DFT results

Task: estimate the MS2 result for PtAu2CoSi4 (Pm) (at the lattice parameters of PtPd2CoSi4).
Answer: density of states within about 0.2 eV of the Fermi energy 0.354 states/eV per atom

Q: What does DFT-PBE give for Sc2NiFeO6 (R3)?
A: The density of states within about 0.2 eV of the Fermi energy is 0.408 states/eV per atom, the spin polarisation of the electronic states near the Fermi level is 98.85 % and the maximum local spin moment is 2.978 μ_B.